First-principles data

crystal; system; theory; remark; result
amorphous In-Ga-Zn oxide (In:Ga:Zn = 1:3:6); "H atom (neighbours Zn at 1.70 Å (which has 4 O), Zn at 1.70 Å (4 O); nearest O at 2.38 and 2.62 Å) at interstitial H (charge 0; as H on metal; nearest metals Zn at 1.7 Å, Zn at 1.7 Å, Zn at 2.6 Å, Zn at 3.3 Å and Ga at 3.4 Å)"; LAK on r2SCAN geometries; "a learned potential made the glass; the structure isn't a minimum in HSE06; this form is never the stable one in HSE06"; s-channel spin population in the atom's projector augmented-wave sphere 0.076 electrons
non-crystalline In-Ga oxide of metal composition In:Ga = 1:1; "O atom (neighbours Ga at 1.89 Å (which has 4 O), Ga at 1.91 Å (3 O), Ga at 2.02 Å (5 O); 3.48 Å from the defect) at an O vacancy (charge +1; the missing O was bonded to 3 Ga; nearest metals Ga at 2.0 Å, Ga at 2.0 Å, Ga at 2.4 Å, In at 3.4 Å and Ga at 3.7 Å)"; r2SCAN; "a learned potential made the glass; it may ionize in a larger cell; this form is never the stable one in HSE06"; "s-channel spin population in the atom's projector augmented-wave sphere 0.005 electrons; atomic p spin population (PAW sphere) 0.037 electrons"
reduced-density amorphous InGaZnO4 (ρ = 5.53 g cm⁻³); "Zn atom (neighbours O at 1.88, 1.95, 2.05 and 2.12 Å; nearest metal In at 2.96 Å; 2.42 Å from the defect) at an O vacancy (charge +1; the missing O was bonded to 2 In and 2 Zn; nearest metals In at 1.9 Å, In at 2.2 Å, Zn at 2.4 Å, Zn at 3.1 Å and Zn at 3.6 Å)"; r2SCAN; "a learned potential made the glass; this form is never the stable one in HSE06"; "s-channel spin population in the atom's projector augmented-wave sphere 0.006 electrons; atomic p spin population (PAW sphere) 0.004 electrons; d spin density integrated over the atom's PAW sphere 0.006 electrons"
glassy Ga2O3; "H atom (neighbours Ga at 1.62 Å (which has 4 O), Ga at 2.13 Å (3 O); nearest O at 2.60 and 2.74 Å) at an O vacancy holding one H (charge 0; as H on metal; the missing O was bonded to 3 Ga; nearest metals Ga at 1.8 Å, Ga at 2.0 Å, Ga at 2.2 Å, Ga at 3.2 Å and Ga at 3.3 Å)"; HSE06 on r2SCAN geometries; "a learned potential made the glass; this form is never the stable one in HSE06"; s-channel spin population in the atom's projector augmented-wave sphere 0.008 electrons
amorphous In-Zn oxide (In:Zn = 1:3); "H atom (neighbours Zn at 1.85 Å (which has 4 O), Zn at 1.98 Å (4 O), In at 2.35 Å (5 O); nearest O at 2.22 and 2.36 Å) with the most spin in its sphere at interstitial H (charge 0; as H on metal; nearest metals Zn at 1.8 Å, Zn at 2.0 Å, In at 2.3 Å, In at 3.0 Å and Zn at 3.1 Å)"; LAK on r2SCAN geometries; "a learned potential made the glass; the structure isn't a minimum in HSE06; this form is never the stable one in HSE06"; s-channel spin population in the atom's projector augmented-wave sphere 0.218 electrons
amorphous In-Ga-Zn oxide (In:Ga:Zn = 1:3:2); "O atom (neighbours Ga at 1.89 Å (which has 5 O), In at 2.09 Å (5 O), In at 2.16 Å (4 O); 2.68 Å from the defect) at an O vacancy (charge +1; the missing O was bonded to 1 In and 2 Ga; nearest metals In at 2.1 Å, Ga at 2.1 Å, Ga at 2.8 Å, Ga at 3.2 Å and Ga at 3.3 Å)"; LAK on r2SCAN geometries; "a learned potential made the glass; it may ionize in a larger cell; this form is never the stable one in HSE06"; "s-channel spin population in the atom's projector augmented-wave sphere 0.011 electrons; atomic p spin population (PAW sphere) 0.044 electrons"
amorphous In-Ga-Zn oxide (In:Ga:Zn = 2:3:1); "Ga atom (neighbours O at 1.80, 1.86, 1.89, 1.90 and 2.17 Å; nearest metal Zn at 2.84 Å; 2.58 Å from the defect) at interstitial H (charge 0; as H on metal; nearest metals Zn at 1.8 Å, Ga at 2.6 Å, Ga at 2.7 Å, Ga at 2.9 Å and Zn at 3.1 Å)"; HSE06 on r2SCAN geometries; "a learned potential made the glass; this form is never the stable one in HSE06"; "s-channel spin population in the atom's projector augmented-wave sphere -0.002 electrons; atomic p spin population (PAW sphere) -0.003 electrons; d spin density integrated over the atom's PAW sphere -0.001 electrons"
non-crystalline Ga-Zn oxide of metal composition Ga:Zn = 5:1; "Ga atom (neighbours O at 1.86, 1.86, 1.87 and 1.95 Å; nearest metal Ga at 3.05 Å; 4.72 Å from the defect) at an O vacancy (charge +1; the missing O was bonded to 2 Ga and 1 Zn; nearest metals Ga at 1.8 Å, Ga at 2.1 Å, Zn at 2.4 Å, Ga at 2.8 Å and Ga at 3.2 Å)"; HSE06 on r2SCAN geometries; "a learned potential made the glass; this form is never the stable one in HSE06"; "s-channel spin population in the atom's projector augmented-wave sphere 0.010 electrons; atomic p spin population (PAW sphere) 0.006 electrons; d spin density integrated over the atom's PAW sphere 0.001 electrons"